Calculated properties

LaPdZn in Pnma by HSE12s => computed VBM–CBM gap 0.00 eV
Fe2Pd3Pt2Ni in Amm2, -1.5% strain applied along the [010] axis by DFT-r2SCAN => computed VBM–CBM gap 0.00 eV
Ta2B in I4/mcm, +1.5% strain applied along the [100] axis by DFT-PBEsol => computed VBM–CBM gap 0.00 eV [experiment: unstrained Ta2B (C16 (Al2Cu type), I4/mcm): band gap = 0 eV (a metal, no gap)]
SnBiSe3 in R-3, -0.8% isotropic strain within the (0001) plane by HSE06+D3 => computed VBM–CBM gap 0.71 eV